Crystal	System	Method	Remark	Binding energy (positive if bound) relative to 2 separate atoms of interstitial F 4.7 Å into the amorphous Si4O5N2 (Fermi level at mid-gap of Si) [eV]	Binding energy (positive if bound) relative to 2 separate atoms of interstitial F 4.7 Å into the amorphous Si4O5N2 (Fermi level at the CBM of Si) [eV]
O-vacancy–2F complex near the interface of a Si4O5N2 overlayer on Si(001)	4.7 Å deep in a-Si4O5N2, measured from interface 1	r²SCAN	one site in one model; its depth differs with its charge; not checked against measurements	5.09	4.33